First-principles data

Formula; Case; Theory; Remark; Energy change on adsorption of the intact molecule (negative if bound) [eV]
amorphous SiO2 with 4.1 OH per nm²; "tetrakis(dimethylamido)hafnium adsorbed on a full inhibitor layer of trimethoxy(propyl)silane (bound by Si(nPr)(OMe)3 + H* → SiC5H13O2* + CH4O; 2.8 per nm²), 1.45 nm² cell"; rev-vdW-DF2//r2SCAN+rVV10; "not checked against measurements; one patch of a glass that a learned potential made; the slab has a lower form"; -0.63